With r²SCAN, we obtain for CdAgCs2F6 (space group I4/mmm) a formation energy from the elements of -2.38 eV atom⁻¹.

With r²SCAN, we obtain for AlNaRb2H6 (space group Fm-3m) an atomic volume of 14.2 A^3/atom.

Calculations on SnGaKTe3 (space group Cmcm) with r²SCAN+rVV10 yield a partial DOS of Ga 4s states at E_F per eV and Ga atom of 0.040, a partial DOS of Ga 4p states at E_F per eV and Ga atom of 0.020, a partial DOS of Sn 5s states at E_F per eV and Sn atom of 0.057, a partial DOS of Sn 5p states at E_F per eV and Sn atom of 0.043, a partial DOS of Te 5s states at E_F per eV and Te atom of 0.001 and a partial DOS of Te 5p states at E_F per eV and Te atom of 0.052.

With r²SCAN, we obtain for Zn2Pd2MgSr (space group P-3m1) a Pd 4d orbital occupancy per atom of 9.7, a centre of gravity of the occupied Pd 4d states with respect to the Fermi energy of -3.05 eV, a Zn 3d orbital occupancy per atom of 10 and a centre of gravity of the occupied Zn 3d states with respect to the Fermi energy of -7.32 eV.

Calculations on K2Zr3OF12 (space group R-3m) with r²SCAN yield a shear modulus μ of 37.8 GPa, an elastic modulus (E) of 94.6 GPa, a Poisson's ratio σ of 0.25, a crystal density of 4.03 g/cm3, a modulus of hydrostatic compression of 55.6 GPa and a universal elastic anisotropy index of 1.1.

With r²SCAN, we obtain for PtPd4Sc5 (space group P4/mmm) a spectral width of the hyperbolic regime of 0.00 eV and an absorptive part ε_2 of the interband dielectric function averaged from 800 to 2500 nm of 9.6.

With r²SCAN, we obtain for mu-Fe6Ta7 a computed band-gap energy (incl. SOC) of 0.00 eV.

Calculations on Bi2SF4 (space group P42/mnm) with r²SCAN yield a formation energy from the elements of -2.04 eV atom⁻¹.

Calculations on Cr2IrB2 (space group Immm) with r²SCAN yield a partial DOS of Cr 3d states at E_F per eV and Cr atom of 0.69, a partial DOS of Ir 5d states at E_F per eV and Ir atom of 0.38 and a partial DOS of B 2p states at E_F per eV and B atom of 0.20.

With r²SCAN, we obtain for AlAgSc3 (space group Cmcm) a silver electric field gradient (V_zz) of -1.46 ×10²¹ V/m², an EFG asymmetry parameter η at the Ag site of 0.08, an aluminum electric field gradient (V_zz) of -0.11 ×10²¹ V/m², an EFG asymmetry parameter η at the Al site of 0.73, a modulus of the aluminum nuclear quadrupole coupling e²Qq/h of 0.389 MHz and a highest nuclear quadrupole resonance frequency of aluminum of 0.108 MHz.

Calculations on HfZnSi (space group Pnma) with r²SCAN yield a hafnium electric field gradient (V_zz) of -8.69 ×10²¹ V/m², an EFG asymmetry parameter η at the Hf site of 0.06, a modulus of the hafnium nuclear quadrupole coupling e²Qq/h of 708 MHz, a highest nuclear quadrupole resonance frequency of hafnium of 152 MHz, a zinc electric field gradient (V_zz) of 2.89 ×10²¹ V/m² and an EFG asymmetry parameter η at the Zn site of 0.33.

With r²SCAN, we obtain for Co5Mn (space group C2/m) an atomic volume of 11.4 A^3/atom.